Simulation summary

- LuRh$_{2}$(110)/InAs(110) interface: r2SCAN+rVV10 minimum atom–atom distance between film and substrate 2.38 Å, interface dipole potential step ΔV -0.238 eV
- ZrFe$_{6}$Ga$_{6}$ in Immm: DFT (r2SCAN) net magnetization 1.1 μB per atom
- 1L-HfSe$_{2}$/1L-CdPSe$_{3}$: r2SCAN+rVV10 with HSE06 band edges (remark: this method failed a lab check: barrier for holes) valence band offset E$_{v}$(CdPSe$_{3}$) − E$_{v}$(HfSe$_{2}$) -0.368 eV
- NaF(100)/RbHgF$_{3}$(100) interface: r2SCAN+rVV10 with HSE06 band edges valence band offset E$_{v}$(NaF) − E$_{v}$(RbHgF$_{3}$) -2.29 eV, conduction band offset E$_{c}$(NaF) − E$_{c}$(RbHgF$_{3}$) 4.32 eV